Q: What does r2SCAN+rVV10 give for orthorhombic MgHfNi₂ intermetallic (Immm)?
A: The density of states within about 0.4 eV of the Fermi energy is 0.648 states/eV per atom.

Task: estimate the WC result for TiMo2AlC2 (P63/mmc).
Answer: density of states within about 0.4 eV of the Fermi energy 0.447 states/eV per atom

Task: estimate the r²SCAN result for CrMoNi8 (P4/m).
Answer: density of states within about 0.4 eV of the Fermi energy 1.156 states/eV per atom, highest zone-center phonon frequency of the computed cell 280.4 cm-1 and E_mix (ref. CrNi₄ and MoNi₄, both I4/m) 5.136 meV/atom

Task: estimate the TM result for Al2B5N6P (R3m).
Answer: density of states within about 0.4 eV of the Fermi energy 0.039 states/eV per atom

Task: estimate the HSEsol result for tetragonal AuSn intermetallic (I4/mmm).
Answer: density of states within about 0.4 eV of the Fermi energy 0.393 states/eV per atom

Q: What does PBEsol give for monoclinic scandium gallium silicide Sc₄Ga₅Si₃ (Cm)?
A: The density of states within about 0.4 eV of the Fermi energy is 0.560 states/eV per atom and the highest zone-center phonon frequency of the computed cell is 326.5 cm-1.

Task: estimate the r²SCAN result for cubic aluminum cobalt silicide Al₃Co₄Si₄ (I-43m) (cell parameters taken from Mg₃Co₄Si₄).
Answer: density of states within about 0.4 eV of the Fermi energy 0.363 states/eV per atom

Task: estimate the PBEsol result for orthorhombic TiCoPtAl intermetallic (F222) (remark: doubtful: the average over energy may be far from the value at the Fermi level itself, and can even change the other way).
Answer: density of states within about 0.4 eV of the Fermi energy 0.661 states/eV per atom

Task: estimate the rVV10 result for trigonal NbS₂Se₆W₃ (P3m1).
Answer: density of states within about 0.4 eV of the Fermi energy 0.236 states/eV per atom, shear modulus (VRH average) 30.93 GPa, Young's modulus (Voigt–Reuss–Hill average) 77.54 GPa, elastic stiffness constant C11 172.3 GPa, elastic stiffness constant C12 44.94 GPa and elastic stiffness constant C13 13.73 GPa

Task: estimate the mBEEF result for tetragonal ZrNbGa intermetallic (I4/mmm).
Answer: density of states within about 0.4 eV of the Fermi energy 0.758 states/eV per atom

Q: What does r2SCAN+rVV10 give for monoclinic ordered TaZr₀.₅Ti₀.₅Si (C2/m)?
A: The density of states within about 0.4 eV of the Fermi energy is 0.580 states/eV per atom and the E_mix (ref. TaTiSi and TaZrSi, both I4/mmm) is 3.742 meV/atom.

Task: estimate the vdW-DF-cx result for tetragonal CoAgNi₄Ga₂ intermetallic (I4/mmm).
Answer: density of states within about 0.4 eV of the Fermi energy 1.004 states/eV per atom, DOS spin polarization near EF -49.73 % and maximum site-projected spin moment 1.429 μ_B

Task: estimate the HSE06 result for RuCd2 (I4/mcm) (on the lattice of RuSn2).
Answer: density of states within about 0.4 eV of the Fermi energy 0.496 states/eV per atom and highest zone-center phonon frequency of the computed cell 247.2 cm-1

Q: What does HSE06 give for rhombohedral SrPdPt₃Ag intermetallic (R3m)?
A: The density of states within about 0.4 eV of the Fermi energy is 0.426 states/eV per atom, the highest zone-center phonon frequency of the computed cell is 234.8 cm-1 and the E_mix (ref. SrPd₄Ag and SrPt₄Ag, both F-43m) is 1.268 meV/atom.

Q: What does rVV10 give for monoclinic niobium tungsten oxide NbWO₄ (Pm)?
A: The density of states within about 0.4 eV of the Fermi energy is 0.446 states/eV per atom and the highest zone-center phonon frequency of the computed cell is 692.2 cm-1.

Q: What does PBEsol give for orthorhombic yttrium silver gallium silicide Y₂Ag₄Ga₃Si (Amm2)?
A: The density of states within about 0.4 eV of the Fermi energy is 0.405 states/eV per atom, the highest zone-center phonon frequency of the computed cell is 376.0 cm-1 and the E_mix (ref. YAg₂Si₂ and YAg₂Ga₂, both I4/mmm) is -6.670 meV/atom.